Formula & Symmetry & Functional & Result \\
\hline
La6GeSe5 & C2/m & PET-OMAD-S (machine-learned potential) & shear modulus (Hill average) 19.26 GPa; Young's modulus (Hill average) 53.04 GPa; Poisson's ratio (Hill average) 0.377; longitudinal speed of sound in a polycrystal 3.887 km/s; transverse speed of sound in a polycrystal 1.725 km/s; elastic Debye temperature 191.3 K \\
tetragonal Fe4Co4Ni5 & I4/m, tetragonal & PET-OMat-S (machine-learned potential) & shear modulus (Hill average) 78.16 GPa; Young's modulus (Hill average) 205.4 GPa; elastic constant C11 253.1 GPa; elastic constant C12 146.8 GPa; elastic constant C13 154.3 GPa; elastic constant C33 237.4 GPa \\
trigonal PbZnTe2 & P3m1, trigonal & PET-OMAD-S+D3(BJ) (machine-learned potential) & shear modulus (Hill average) 12.48 GPa; Young's modulus (Hill average) 33.12 GPa; elastic constant C11 59.95 GPa; elastic constant C12 28.46 GPa; elastic constant C13 18.44 GPa; elastic constant C33 43.49 GPa \\
Hf4Ti3C2N5 & R3m & PET-OMat-S (machine-learned potential) & shear modulus (Hill average) 157.7 GPa; Young's modulus (Hill average) 388.3 GPa; elastic constant C11 444.8 GPa; elastic constant C12 126.2 GPa; elastic constant C13 149.6 GPa; elastic constant C33 426.1 GPa \\
Ti2W2CrMoCo10 & Imm2 & SevenNet-l3i5 (machine-learned potential) & shear modulus (Hill average) 48.23 GPa; Young's modulus (Hill average) 135.0 GPa; highest zone-centre vibration of the computed cell 287.3 cm⁻¹; energy of mixing from TiWMoCo5 and TiWCrCo5 in the Amm2 structure 1.184 meV/atom; Poisson's ratio (Hill average) 0.399; longitudinal speed of sound in a polycrystal 5.267 km/s \\
triclinic Pd8SnAs2 & P-1, triclinic & PET-MAD-S 1.6 (machine-learned potential) & shear modulus (Hill average) 36.32 GPa; Young's modulus (Hill average) 100.4 GPa; Poisson's ratio (Hill average) 0.382; longitudinal speed of sound in a polycrystal 4.233 km/s; transverse speed of sound in a polycrystal 1.847 km/s; elastic Debye temperature 247.1 K \\
ScVAu4 & P4/mmm & PET-OMat-S (machine-learned potential) & shear modulus (Hill average) 45.37 GPa; Young's modulus (Hill average) 120.5 GPa; elastic constant C11 136.6 GPa; elastic constant C12 113.1 GPa; elastic constant C13 86.33 GPa; elastic constant C33 215.7 GPa \\
trigonal HgZn2Se2Te & P3m1, trigonal & Stillinger-Weber (force field) & shear modulus (Hill average) 23.31 GPa; Young's modulus (Hill average) 62.10 GPa; elastic constant C11 103.9 GPa; elastic constant C12 49.75 GPa; elastic constant C13 40.05 GPa; elastic constant C33 89.89 GPa \\
tetragonal La2AgSn2 & P4/mbm, tetragonal & PET-OMat-S (machine-learned potential) & shear modulus (Hill average) 28.57 GPa; Young's modulus (Hill average) 72.97 GPa; elastic constant C11 69.67 GPa; elastic constant C12 39.20 GPa; elastic constant C13 44.92 GPa; elastic constant C33 106.1 GPa \\
TaRuCoZn & F-43m & SevenNet-0 (machine-learned potential) & shear modulus (Hill average) 38.07 GPa; Young's modulus (Hill average) 107.5 GPa; elastic constant C11 236.5 GPa; elastic constant C12 187.8 GPa; elastic constant C44 51.31 GPa; Poisson's ratio (Hill average) 0.412 \\
orthorhombic Mg2CdHgZn4Te8 & Amm2, orthorhombic & MACE-MPA-0 (machine-learned potential) & shear modulus (Hill average) 15.51 GPa; Young's modulus (Hill average) 41.09 GPa; highest zone-centre vibration of the computed cell 248.1 cm⁻¹; energy of mixing from MgCdZn2Te4 and MgHgZn2Te4 in the I-42m structure -0.025 meV/atom; Poisson's ratio (Hill average) 0.325; longitudinal speed of sound in a polycrystal 3.384 km/s \\
monoclinic Ba2ZnPAs & P2_1/m, monoclinic & PET-OMAD-S (machine-learned potential) & shear modulus (Hill average) 13.86 GPa; Young's modulus (Hill average) 36.05 GPa; highest zone-centre vibration of the computed cell 345.6 cm⁻¹; Poisson's ratio (Hill average) 0.301; longitudinal speed of sound in a polycrystal 3.161 km/s; transverse speed of sound in a polycrystal 1.687 km/s \\
tetragonal Ca4GeTeSe4 & I4/m, tetragonal & PET-OMAD-S (machine-learned potential) & shear modulus (Hill average) 31.03 GPa; Young's modulus (Hill average) 76.72 GPa; highest zone-centre vibration of the computed cell 211.5 cm⁻¹; energy of mixing from Ca4GeSe5 and Ca4GeTe5 in the I4 structure 6.943 meV/atom; Poisson's ratio (Hill average) 0.236; longitudinal speed of sound in a polycrystal 4.537 km/s \\
tetragonal La4PdPt3Ge4N4 & I-42m, tetragonal & PET-OMat-S (machine-learned potential) & shear modulus (Hill average) 42.73 GPa; Young's modulus (Hill average) 114.9 GPa; highest zone-centre vibration of the computed cell 607.8 cm⁻¹; energy of mixing from LaPdGeN and LaPtGeN in the P4/nmm structure -3.354 meV/atom; Poisson's ratio (Hill average) 0.345; longitudinal speed of sound in a polycrystal 4.408 km/s \\
rhombohedral ScPO3 & R3m, rhombohedral & HSE06 & shear modulus (Hill average) 27.38 GPa; Young's modulus (Hill average) 75.04 GPa; elastic constant C11 191.0 GPa; elastic constant C12 122.5 GPa; elastic constant C13 67.58 GPa; elastic constant C33 86.59 GPa \\
cubic K2TaNbO6 & Fm-3m, cubic & HSE06 & shear modulus (Hill average) 133.5 GPa; Young's modulus (Hill average) 329.9 GPa; energy of mixing from KTaO3 and KNbO3 in the Pm-3m structure 0.375 meV/atom; Poisson's ratio (Hill average) 0.235; longitudinal speed of sound in a polycrystal 8.099 km/s; transverse speed of sound in a polycrystal 4.764 km/s \\